At the HSE06 on r2SCAN geometries level, an O atom (bonded to 2 In and 1 Ga; 2.79 Å from the defect) at an O vacancy holding one H (charge +1; as H on metal; the missing O was bonded to 1 In, 1 Ga and 1 Zn; nearest metals In at 1.9 Å, Ga at 2.3 Å, Zn at 2.4 Å, In at 2.8 Å and In at 3.4 Å) in amorphous InGaZnO4 (remark: such values missed their lab check; a learned potential made the glass) shows a ¹⁷O NMR quadrupolar coupling parameter C_Q of 3.19 MHz.